DFT results

- SnSiO4 (space group No. 65), fluorine substitutional on oxygen (FO) (4-fold site), 1 in 16: SevenNet-l3i5+D3(BJ) (machine-learned potential) ΔE_sub -0.2 eV
- zinc-blende CdTe (space group No. 216), aluminum substitutional on cadmium (AlCd), 1 in 16: PET-OMat-S (machine-learned potential) ΔE_sub 0.3 eV
- HfNb2CN2 (space group No. 164), zirconium substitutional on hafnium (ZrHf), 1 in 4: optB86b-vdW (remark: doubtful: it includes the strain energy of another functional's geometry) ΔE_sub 0.0 eV
- Ge4Se3S, arsenic substitutional on sulfur (AsS) in a sheet, 1 in 4: PET-OMat-S (machine-learned potential) ΔE_sub 1.1 eV
- Na2Au (space group I4/mcm), Ag substituting for Na, 1 in 16: MACE-MPA-0 (machine-learned potential) ΔE_sub 0.4 eV
- Cs2PdC2 (space group No. 164), boron substitutional on carbon (BC), 1 in 12: LDA (remark: doubtful) ΔE_sub 1.5 eV
- CuAu-type NiPt, palladium substitutional on platinum (PdPt), 1 in 16: r²SCAN (remark: doubtful: it includes the strain energy of another functional's geometry) ΔE_sub 0.3 eV
- TiIrO4 (space group Cmmm), N substituting for O (next to 1 Ir and 2 Ti), 1 in 16: MACE-MPA-0 (machine-learned potential) ΔE_sub 3.4 eV
- Al6P5N (space group No. 157), sulfur substitutional on phosphorus (SP) (site 1 of 2), 1 in 15: WC (remark: doubtful: it includes the strain energy of another functional's geometry) ΔE_sub -0.2 eV
- Si2CGe (space group No. 156), antimony substitutional on germanium (SbGe), 1 in 9: GGA-PBEsol ΔE_sub 1.6 eV
- ZnSiSb2 (space group No. 160), germanium substitutional on silicon (GeSi), 1 in 13: r²SCAN (remark: doubtful: it includes the strain energy of another functional's geometry) ΔE_sub -0.2 eV
- TiSnS4 (space group No. 164), phosphorus substitutional on sulfur (PS) (next to 3 Ti), under -0.8% of biaxial strain in the (0001) plane, 1 in 16: PBE+D3(BJ) ΔE_sub 2.1 eV
- NiCuAl3 (space group No. 156), iron substitutional on nickel (FeNi) (site 3 of 3), 1 in 9: GGA-PBE (remark: doubtful) ΔE_sub 0.4 eV
- Cu2SeBr (space group No. 160), sulfur substitutional on bromine (SBr), 1 in 7: GGA-PBEsol ΔE_sub 0.2 eV
- GeSi7 (space group No. 146), antimony substitutional on germanium (SbGe), 1 in 4: r²SCAN ΔE_sub 0.6 eV
- CuO (space group No. 131), fluorine substitutional on oxygen (FO), 1 in 16: SevenNet-l3i5 (machine-learned potential) ΔE_sub -0.7 eV
- rhombohedral BaTiO3 (space group R3m), N substituting for O, 1 in 21: GGA-PBEsol ΔE_sub 5.2 eV
- W2S3Se (space group No. 156), chromium substitutional on tungsten (CrW) (next to 6 S), 1 in 8: MACE-MPA-0+D3(BJ) (machine-learned potential) ΔE_sub 1.2 eV
- MgPbZr2S6 (space group No. 6), tantalum substitutional on zirconium (TaZr), 1 in 6: optB88-vdW (remark: doubtful: it includes the strain energy of another functional's geometry) ΔE_sub 2.2 eV
- In2GaAlSb4 (space group No. 25), magnesium substitutional on indium (MgIn), 1 in 8: GGA-PBEsol ΔE_sub 0.0 eV
- GaAlSb2 (space group No. 160), zinc substitutional on gallium (ZnGa), 1 in 7: GGA-PBE ΔE_sub 0.5 eV
- LuBiAl2O6 (space group No. 146), tin substitutional on bismuth (SnBi), 1 in 4: LDA (remark: doubtful: it includes the strain energy of another functional's geometry) ΔE_sub 0.4 eV
- PbSiC2 (space group No. 156), gallium substitutional on silicon (GaSi) (site 2 of 3), 1 in 9: revPBE (remark: doubtful: it includes the strain energy of another functional's geometry) ΔE_sub 0.8 eV
- SnGe3 (space group P63mc), P substituting for Ge (next to 3 Ge and 1 Sn), 1 in 24: PET-OMat-S (machine-learned potential) ΔE_sub 0.3 eV